r2SCAN meta-GGA run on a-InGaZnO₄ (cooling rate 270 K/ps), O atom (bonded to 1 In and 2 Ga; to 1 In, 2 Ga and 1 Zn without the defect; 2.82 Å from the defect) at an O vacancy holding two H (charge 0; as two H on metals; the missing O was bonded to 1 In, 1 Ga and 2 Zn; nearest metals Ga at 1.9 Å, Zn at 2.1 Å, Zn at 3.1 Å, In at 3.3 Å and In at 3.4 Å) (remark: not checked against measurements; a learned potential made the glass; includes a lasting rearrangement of the glass; with the core hole its sign may differ) finished: initial-state O 1s binding-energy shift (relative to its element's mean in the defect-free film) = -0.26 eV, initial-state O 1s binding-energy shift (relative to the same atom without the defect) = -0.59 eV